{"compound": "CsCl-type NdCd(100)/orthorhombic Rh2O3(100)", "method": "r2SCAN+rVV10 with HSE06 band edges", "remark": "this method failed a lab check: a barrier's change between two metals on one substrate; 4f levels left out", "n-type Schottky barrier height [eV]": 0.791, "p-type Schottky barrier height [eV]": 1.77}
{"compound": "Rh2Ir", "space_group": "Cmcm", "method": "r2SCAN", "B0 [GPa]": 315}
{"compound": "1T-PdTe2(0001)/rock-salt MgO(100)", "method": "r2SCAN+rVV10 with HSE06 band edges", "remark": "this method failed a lab check: a barrier's change between two metals on one substrate", "n-type Schottky barrier height [eV]": 4.62, "p-type Schottky barrier height [eV]": 2.07}
{"compound": "CdCl2/PdS2 van der Waals heterostructure", "method": "r2SCAN+rVV10 with HSE06 band edges", "band offset CBM(CdCl2) − CBM(PdS2) [eV]": 0.426}
{"compound": "rhombohedral CaCN2(01-12)/tetragonal MgF2(110) stack", "method": "r2SCAN+rVV10 with HSE06 band edges", "band offset VBM(CaCN2) − VBM(MgF2) [eV]": 5.17, "band offset CBM(CaCN2) − CBM(MgF2) [eV]": 0.391}
{"compound": "cubic KCl(100)/hexagonal BaAgP(10-10) stack", "method": "r2SCAN+rVV10 with HSE06 band edges", "band offset VBM(KCl) − VBM(BaAgP) [eV]": -5.56, "band offset CBM(KCl) − CBM(BaAgP) [eV]": 0.297}
{"compound": "Na2Cd3Cl8", "space_group": "R-3m", "method": "DD-RSH-CAM with spin-orbit coupling", "calculated bandgap energy [eV]": 7.14}
{"compound": "Ir(111)/HfO2(−111) (baddeleyite type)", "method": "r2SCAN+rVV10", "interfacial separation [Å]": 1.91}
{"compound": "MgBr2/MoTeSe van der Waals heterostructure", "method": "r2SCAN+rVV10", "binding energy Eb [meV/Å²]": 12.1, "interlayer spacing [Å]": 3.55, "interface dipole Δ [eV]": -0.108}
{"compound": "cubic NaCl(110)/cubic SrF2(111) stack, lattice match 3", "method": "r2SCAN+rVV10 with HSE06 band edges", "band offset VBM(NaCl) − VBM(SrF2) [eV]": 2.03, "band offset CBM(NaCl) − CBM(SrF2) [eV]": -0.356}
{"compound": "hexagonal Cr2AlC(0001)/cubic ZnS(110), lattice match 3", "method": "r2SCAN+rVV10", "shortest distance across the interface [Å]": 2.26, "interface dipole Δ [eV]": 0.385}
{"compound": "tetragonal TiAlN2(001) [rock salt (100)]/orthorhombic P(010)", "method": "r2SCAN+rVV10", "remark": "this method failed a lab check: work of separation", "work of separation [J m-2]": 1.19}
{"compound": "monoclinic Pt3Si(110)/hexagonal Ru(0001)", "method": "r2SCAN+rVV10", "work of separation [J m-2]": 4.56, "shortest distance across the interface [Å]": 2.55, "contact potential [eV]": 0.388}
{"compound": "Hg0.1875Zn0.6875Cd0.125Te/InAs0.25P0.4375Sb0.3125 heterojunction (substrate: CdSe0.75Te0.25(110))", "method": "HSE06 with spin–orbit coupling", "band offset VBM(Hg0.1875Zn0.6875Cd0.125Te) − VBM(InAs0.25P0.4375Sb0.3125) [eV]": -0.194, "calculated band gap Eg of Hg0.1875Zn0.6875Cd0.125Te [eV]": 1.31, "calculated band gap Eg of InAs0.25P0.4375Sb0.3125 [eV]": 0.194}
{"compound": "skutterudite IrAs3(110)/cubic TiPtSn(110) stack", "method": "r2SCAN+rVV10 with HSE06 band edges", "band offset VBM(IrAs3) − VBM(TiPtSn) [eV]": 0.781, "band offset CBM(IrAs3) − CBM(TiPtSn) [eV]": 0.304}
{"compound": "monolayer WSSe (S side down) on Y(10-10)", "method": "r2SCAN+rVV10 with HSE06 band edges", "remark": "the sheet didn't stay whole; this method failed a lab check: a barrier's change between two contacts, against spectra", "n-type Schottky barrier height [eV]": 0.834, "p-type Schottky barrier height [eV]": 1.10}
{"compound": "Pm-3n W(110) on Fd-3m MgCu2(100), fit 3", "method": "r2SCAN+rVV10", "work of separation [J m-2]": 3.90, "shortest distance across the interface [Å]": 2.45, "contact potential [eV]": 0.636}
{"compound": "ML WSe2/TiSe2", "method": "r2SCAN+rVV10", "ideal work of separation (unrelaxed) [J m-2]": 0.285, "interfacial spacing [Å]": 3.46, "contact work function [eV]": 5.52, "vacuum-level shift ΔE_vac upon sheet adsorption [eV]": -0.245}
{"compound": "BaSnO3/BaxSr1−xZrO3 (x = 0.5) heterojunction (substrate: SrZr0.5Sn0.5O3(001))", "method": "a dielectric-dependent hybrid with spin–orbit coupling", "band offset VBM(BaSnO3) − VBM(Ba0.5Sr0.5ZrO3) [eV]": -0.141, "calculated band gap Eg of BaSnO3 [eV]": 3.30, "calculated band gap Eg of Ba0.5Sr0.5ZrO3 [eV]": 5.56}
{"compound": "cubic Si(110)/cubic K2Pt(110) stack, lattice match 2", "method": "r2SCAN+rVV10 with HSE06 band edges", "band offset VBM(Si) − VBM(K2Pt) [eV]": 1.30, "band offset CBM(Si) − CBM(K2Pt) [eV]": 0.591}
{"compound": "ML GaS/ZrN(100)", "method": "r2SCAN+rVV10", "remark": "the sheet didn't stay whole", "ideal work of separation (unrelaxed) [J m-2]": 1.75, "interfacial spacing [Å]": 2.76, "contact work function [eV]": 2.15, "vacuum-level shift ΔE_vac upon sheet adsorption [eV]": 1.99}
{"compound": "zinc-blende ZnTe(100)/fluorite-type HgF2(100)", "method": "r2SCAN+rVV10", "work of separation [J m-2]": 1.89, "shortest distance across the interface [Å]": 1.91, "interface dipole Δ [eV]": -1.02}
{"compound": "Y3BiO7", "space_group": "Cmcm", "method": "r2SCAN", "average volume per atom [Å3/atom]": 13.8}
{"compound": "hexagonal C(0001)/SiO2(101) (P4_12_12)", "method": "r2SCAN+rVV10 with HSE06 band edges", "remark": "this method failed a lab check: a barrier's change between two metals on one substrate", "n-type Schottky barrier height [eV]": 2.03, "p-type Schottky barrier height [eV]": 5.52}